Computed values

ligand redistribution RuHCl(CO)₃(g) + BH₃(g) → RuH₂(CO)₃(g) + BH₂Cl(g); ωB97X-D3(BJ); length of the newly formed Ru–H bond in the first product: 1.54 Å; Ru–H Mayer bond order in the first product (new bond): 0.90; q_Ru (Hirshfeld, product 1): 0.21 e